First-principles data

crystal & case & measured & theory & remark & result \\
\hline
bixbyite In₂O₃ & native oxygen interstitial (Oᵢ), ground-state configuration in each charge state & - & DFT (r2SCAN) & the supercell may bias an open shell's anisotropy; not checked against measurements & biaxial strain coefficient of the defect formation energy ((001) plane, tensile positive), lowest value over all orientations, charge state +1, Fermi energy at the valence-band edge -128 meV/%; maximum dE_f/dε over defect orientations for biaxial tensile strain in the (001) plane, q = +1, E_F at the VBM -55 meV/%; strain derivative of the defect formation energy for uniaxial stress along [110] (tensile strain positive), charge state +1, E_F at the VBM, minimum over defect orientations -71 meV/%; max ∂E_form/∂ε for [110] uniaxial stress, tension positive, maximum taken over orientations, charge state q = +1, ε_F = VBM -8 meV/% \\
a-InGaZnO₄ at a low density of 5.24 g/cm³ & O atom (bonded to 3 In and 1 Ga at 1.83 to 2.61 Å), quenched, defect-free, sample ID 8 & - & HSE06 on r2SCAN geometries & such values missed their lab check; a learned potential made the glass & ¹⁷O quadrupole coupling constant (C_Q) -2.80 MHz \\
HfO₂/SiO₂/Si(001) stack & interface 4, the lower (001) face of Si against SiO2 & - & DFT (r2SCAN) & one small model of the interface; the same calculation in HSE06 missed its lab check & ΔE_v (Si VBM − a-SiO₂ VBM) 3.18 eV; conduction band edge offset between Si and amorphous SiO₂ (positive when the Si edge is lower) 2.42 eV \\
Si & substitutional molybdenum atom (MoSi), total magnetization (μB): 2 for q = 0, 1 for q = -1 & Si (Fd-3m): defect level above the valence band = 0.3 eV (for Mo, acceptor) & DD-r2SCAN & - & (−/0) CTL above the VBM 1.11 eV; (−/0) CTL below the CBM 0.04 eV \\
gas-phase dissociative electron attachment e⁻ + InMe(Me-amd) → InMe + Me-amd⁻ & Me-amd: N,N'-dimethylacetamidinato & - & PBE0-D3(BJ)//ωB97X-D3(BJ) & not checked against measurements & E_th (thermochemical, 0 K) 0.34 eV \\
a-SiO₂ with OH coverage of 4.1 nm⁻² & N atom (in a molecule with no bond to the surface; bonded to 2 H and N; accepting 2 H bonds from O; one of 2 alike) of intact adsorbed N2H4, adsorbed at an areal density of 0.69/nm² & - & PBEsol ΔSCF on r2SCAN+rVV10 geometries & not checked against measurements; one small patch, and a learned potential made the glass; the surface is metastable, as it has a lower form & N 1s CLS vs. the N site with 2 H and one N as bonded neighbors in gas-phase N₂H₄ 1.03 eV \\
a-Si₃N₄ with 4.3 NH₂/nm² and 4.3 NH/nm² & Mo(CO)6 adsorbed on a full inhibitor layer of 1,2,4-triazole (bound by triazole + NH2* → C2H2N3* + NH3; 3.4 per nm²), supercell area of 1.16 nm² & - & rev-vdW-DF2//r2SCAN+rVV10 & not checked against measurements; one patch of a glass that a learned potential made; the slab has a lower form & E_ads of the molecule (negative = bound) -0.53 eV \\
indium gallium oxide (amorphous, 1 In per 5 Ga) & O atom (bonded to 3 Ga; 1.99 Å from the defect) at interstitial H (charge +1; as a hydroxyl; nearest metals Ga at 2.4 Å, Ga at 2.6 Å, In at 2.7 Å, Ga at 2.9 Å and Ga at 3.6 Å) & - & DFT (r2SCAN) & such values missed their lab check; a learned potential made the glass & ¹⁷O quadrupole coupling constant (C_Q) -3.45 MHz; asymmetry parameter of the nuclear quadrupole interaction 0.75 \\